{"formula": "Ta8NbV5", "sg": "Pm", "xc": "DFT-PBEsol", "calculated E_g [eV]": 0.00}